Simulation summary

Compound, Space group, Functional, Remark, Result
BaOsCoO6, "P312, No. 149", HSE12, -, largest spin moment on one atom 0.552 μB
Ti3Mn2, "P4/mmm, No. 123", DFT (r2SCAN), doubtful, largest spin moment on one atom 2.200 μB
CuZnP2O7, "C2/c, No. 15", B1WC, -, largest spin moment on one atom 0.754 μB
Ru2CoNi2Al5, P4/mmm, PBEsol+SOC, -, "largest spin moment on one atom 0.441 μB; largest orbital moment on one atom, in size 0.020 μB"